Computed values

According to HSE12, a 2D form of GeSbTe3 has a near-Fermi-level density of states (DOS, window half-width ≈ 0.4 eV) of 0.382 states/eV per atom.